Computed values

Compound & Symmetry & Theory & Result \\
\hline
HfAs$_{8}$O$_{18}$ & C2/c & r²SCAN & volume per atom 13.7 Å^3/atom \\
LiSr$_{2}$SiO$_{4}$F & P2$_{1}$/m & r²SCAN & elastic modulus c$_{44}$ 49.4 GPa; elastic modulus c$_{55}$ 65.9 GPa; elastic modulus c$_{66}$ 34.7 GPa; elastic modulus c$_{15}$ -13.9 GPa; elastic modulus c$_{25}$ -3.4 GPa; elastic modulus c$_{35}$ -34.5 GPa \\